According to PET-OMat-S (machine-learned potential), Sc2YAlN4 [Cm] (remark: without LO-TO splitting) has a highest phonon wavenumber at q = 0 (without LO–TO splitting) of 630 cm⁻¹.

According to vdW-DF-cx, trigonal WCrS₂Se₂ [P3m1, #156] has a cell volume per atom of 18.2 Å³ per atom.

At the GFN1-xTB (tight binding) level, trigonal Nb₂Mo₂Se₇Te [P3m1, #156] (remark: without LO-TO splitting) shows a highest phonon wavenumber at q = 0 (without LO–TO splitting) of 293 cm⁻¹.

According to r2SCAN+rVV10, monoclinic GaSe [C2/m, #12] has a computed electronic band gap of 0.99 eV. When GaSe (phase not stated) is measured, the band gap is 2.01 eV.

According to PBEsol, Li2Ag3 [I4/mmm] has a cell length a of 3.211 angstrom, a c-axis length of 14.93 angstrom, a crystal density of 7.282 g/cc, an avg. NN distance r_NN of 2.680 angstrom, a min. Li–1NN distance of 2.670 angstrom and a maximum distance from Li to its first-shell neighbors of 3.211 angstrom.

According to PBEsol, wurtzite ZnO [P63mc] has a lowest q = 0 optical phonon frequency ν_opt (minus sign if imaginary) of 94.25 cm⁻¹.

At the PBE level, monoclinic MnFeNi₂ [C2/m, #12] (-1% axial strain in the [100] direction) (remark: not the ground state) shows a cell length a of 8.320 angstrom, a unit cell dimension b of 2.501 angstrom, a c-axis length of 4.359 angstrom, a crystal density of 8.468 g/cc, an avg. NN distance r_NN of 2.500 angstrom and a min. Mn–1NN distance of 2.501 angstrom.

According to HSE06, MgInAlO4 [R3m] (-1% uniaxial strain along [1-100]) has a computed minimum direct band gap of 4.522 eV.

At the r²SCAN level, perovskite-type RbNbO₃ [Amm2, #38] shows a computed minimum direct band gap of 3.426 eV.

At the PBEsol level, orthorhombic W₈SiCN₆ [Fmm2, #42] (-2% axial strain in the [100] direction) shows a cell length a of 5.699 angstrom, a unit cell dimension b of 5.847 angstrom, a c-axis length of 20.51 angstrom, a crystal density of 15.50 g/cc, an avg. NN distance r_NN of 2.188 angstrom and a min. C–1NN distance of 2.254 angstrom.

At the PBEsol level, rhombohedral Cd₂SeTe [R3m, #160] shows a formation enthalpy of -0.45 eV/atom.

At the PBEsol level, CoAuSn8 [C222] shows an electronic DOS in a window of about ±0.2 eV centered on the Fermi energy of 0.413 states/eV per atom.

At the r²SCAN level, hexagonal Ca₃ZnO₄ [P-6m2, #187] shows a crystal density of 3.379 g/cc, an avg. NN distance r_NN of 2.199 angstrom, a cell length a of 3.918 angstrom, a c-axis length of 9.229 angstrom and a mean distance d_avg of the 5 nearest atoms from the Ca site of 2.300 angstrom.

At the HSE06 level, Mg2ZrTiO6 [P4/mmm] (at 5 GPa, started as P4/mmm) shows a computed electronic band gap of 2.47 eV.

According to PBEsol, monoclinic Ti₃IrSi₄ [Pm, #6] has a cell length a of 4.898 angstrom, a unit cell dimension b of 3.765 angstrom, a c-axis length of 6.137 angstrom, a crystal density of 6.578 g/cc, an avg. NN distance r_NN of 2.473 angstrom and a ∠(a, c) of the conventional cell of 91.59 °.

At the WC level, rock-salt MgSe shows an average electron effective mass of 0.27 m0.